3-atom zinc nucleus on the surface of monolayer WS₂, lowest-energy structure lying parallel to the surface by r2SCAN+rVV10 -> minimum Zn–Zn distance within the cluster 2.63 angstrom, min. distance to a surface sulfur atom 3.02 angstrom, cluster net charge from Bader analysis 0.29 e, cluster-projected net spin moment, Hirshfeld scheme 0.0 μ_B, energy to detach the cluster from the support with its shape held frozen (positive if bound) 0.82 eV
Zn ad-cluster of 3 atoms on Ti(0001), lowest-energy structure lying parallel to the surface by GGA-PBEsol (remark: the program warned about an electronic state; the slab's magnetism may be an artefact) -> minimum Zn–Zn distance within the cluster 2.72 angstrom, min. distance to a surface titanium atom 2.51 angstrom, cluster-projected net spin moment, Hirshfeld scheme 0.0 μ_B, energy to detach the cluster from the support with its shape held frozen (positive if bound) 5.50 eV
a 2-atom Zn cluster on bare MgO(100), lowest flat-lying form by r2SCAN+rVV10 -> minimum Zn–Zn distance within the cluster 2.87 angstrom, min. distance to a surface oxygen atom 2.48 angstrom, cluster net charge from Bader analysis -0.07 e, cluster-projected net spin moment, Hirshfeld scheme 0.0 μ_B, energy to detach the cluster from the support with its shape held frozen (positive if bound) 0.62 eV
cluster of 5 Zn atoms on the clean β-Mo₂N(001) surface, lowest-energy structure lying parallel to the surface by GGA-PBEsol -> minimum Zn–Zn distance within the cluster 2.89 angstrom, min. distance to a surface nitrogen atom 2.09 angstrom, cluster net charge from Bader analysis -0.34 e, cluster-projected net spin moment, Hirshfeld scheme 0.0 μ_B, energy to detach the cluster from the support with its shape held frozen (positive if bound) 8.62 eV
Zn_5 on H-terminated Si(100)-(2×1), one H per dimer atom, lowest-energy structure lying parallel to the surface by r2SCAN+rVV10 -> minimum Zn–Zn distance within the cluster 2.52 angstrom, min. distance to a surface hydrogen atom 2.41 angstrom, cluster net charge from Bader analysis 0.52 e, cluster-projected net spin moment, Hirshfeld scheme 0.0 μ_B, energy to detach the cluster from the support with its shape held frozen (positive if bound) 2.10 eV
a 2-atom Zn cluster on monolayer MoTe2, lowest heaped or upright form by r2SCAN+rVV10 -> minimum Zn–Zn distance within the cluster 2.69 angstrom, min. distance to a surface tellurium atom 3.07 angstrom, cluster net charge from Bader analysis 0.18 e, cluster-projected net spin moment, Hirshfeld scheme 0.0 μ_B, energy to detach the cluster from the support with its shape held frozen (positive if bound) 0.36 eV
a 4-atom Zn cluster on bare β-Si3N4(0001), lowest heaped or upright form by r2SCAN+rVV10 (remark: the surface is metastable, as it has a lower form) -> minimum Zn–Zn distance within the cluster 2.60 angstrom, min. distance to a surface nitrogen atom 1.91 angstrom, cluster net charge from Bader analysis 1.50 e, cluster-projected net spin moment, Hirshfeld scheme 0.0 μ_B, energy to detach the cluster from the support with its shape held frozen (positive if bound) 7.09 eV
supported Zn cluster (4 atoms) on clean TiO₂(110) in the rutile structure, lowest-energy structure lying parallel to the surface by r2SCAN+rVV10 (remark: depends on the slab's thickness; the flat form isn't level) -> minimum Zn–Zn distance within the cluster 2.32 angstrom, min. distance to a surface oxygen atom 1.94 angstrom, cluster net charge from Bader analysis 1.56 e, cluster-projected net spin moment, Hirshfeld scheme 0.0 μ_B, energy to detach the cluster from the support with its shape held frozen (positive if bound) 4.11 eV
6-atom Zn nanocluster on the (101) face of α-cristobalite SiO₂ carrying 2.4 Me3SiO groups/nm² and 2.4 OH groups/nm², energetically best mounded or standing shape by r2SCAN+rVV10 (remark: may include a change of the surface itself; an atom lies within the surface) -> minimum Zn–Zn distance within the cluster 2.58 angstrom, min. distance to a surface oxygen atom 2.61 angstrom, cluster net charge from Bader analysis 0.17 e, cluster-projected net spin moment, Hirshfeld scheme 0.0 μ_B, energy to detach the cluster from the support with its shape held frozen (positive if bound) 0.80 eV
Zn ad-cluster of 4 atoms on Ta(110), lowest-energy structure lying parallel to the surface by r2SCAN+rVV10 -> minimum Zn–Zn distance within the cluster 2.65 angstrom, min. distance to a surface tantalum atom 2.63 angstrom, cluster net charge from Bader analysis -1.04 e, cluster-projected net spin moment, Hirshfeld scheme 0.0 μ_B, energy to detach the cluster from the support with its shape held frozen (positive if bound) 7.94 eV